The initial uptake of (ethylcyclopentadienyl)(pyrrolyl)ruthenium with no inhibitor on Cu₂O(100) (native Cu oxide model, 5.6 bridging OH/nm²) vs. a-SiO₂ (4.1 OH/nm²) (precursor at 10 Pa) was studied in transition-state theory on optB88-vdW//r2SCAN+rVV10 (no better than guessing on published processes) (remark: r2SCAN+rVV10 missed its lab check on sticking probabilities; first steps on ideal surfaces, not a film's selectivity; one patch of a glass that a learned potential made; the slab has a lower form; this approach missed its lab check on selectivity; uptake on SiO2 is rough; uptake on oxidised Cu may be too high), where its log10 of the uptake rate ratio, surface-oxidized Cu versus SiO₂, 150 °C equals -7.1 and its log10 of the uptake rate ratio, surface-oxidized Cu versus SiO₂, 350 °C equals -4.5.